compound & space group & theory & net spin moment [μB per atom] \\
\hline
cubic Cs2PtH6 & Fm-3m & r2SCAN meta-GGA & 0.00 \\